Calculated properties

compound; system; functional; remark; top zone-centre optical mode [cm⁻¹]; experiment
rock-salt cadmium selenide; (001) biaxial strain, ε = +1%; r2SCAN meta-GGA; without LO-TO splitting; 104; unstrained CdSe (wurtzite, P63mc): zone-centre TO phonon 166 cm⁻¹ (single crystal, A1)